Calculated properties

DFT-r2SCAN predicts that the (021) surface of La8Sc7VO24 in P-1 has an ionization energy of 3.60 eV.
r2SCAN+rVV10 gives a (110)-oriented surface of chalcopyrite CuInS2 an ionization energy of 5.22 eV. In the lab, CuInS2 (I-42d) shows an ionisation energy of 5.05 eV.